Simulation summary

tetragonal WTaO₄ (space group P4̄2₁m) was studied in r2SCAN meta-GGA, where its theoretical band gap equals 0.00 eV.

orthorhombic ordered Ge₀.₅Si₀.₅O₂ (space group Cmmm) was studied in GW (G0W0@PBEsol), where its theoretical band gap equals 5.73 eV.

Within BLYP, RhCuAl2 (space group P4mm) (+1% biaxial strain in the (001) plane) is found to have a theoretical band gap of 0.00 eV.

Within r2SCAN+rVV10, monoclinic PtSSe (space group P2₁/m) is found to have a theoretical band gap of 0.00 eV.